crystal & system & method & remark & smallest Mg-Mg separation within the cluster [Å] & closest contact with a surface Pt atom [Å] & Bader net charge on the supported cluster (positive = electron-deficient) [e] & net spin magnetization of the cluster by Hirshfeld partitioning [μB] & cluster–support adhesion energy, E_adh (gas-phase cluster fixed in the adsorbed geometry as reference, positive for binding) [eV] \\
\hline
magnesium cluster containing 2 atoms, supported on platinum(111) & lowest-energy structure lying parallel to the surface & r2SCAN+rVV10 & the program warned about an electronic state & 3.54 & 2.53 & 2.77 & 0.0 & 6.59 \\